When Sc4Au6CuPd (No. 107) is calculated with PBEsol (remark: without LO-TO splitting), the ω_max(Γ) is 253 cm⁻¹.